{"compound": "DyInMg", "space_group": "#189", "system": "(11-21) facet", "method": "DFT-r2SCAN", "surface energy γ [J/m2]": 1.11}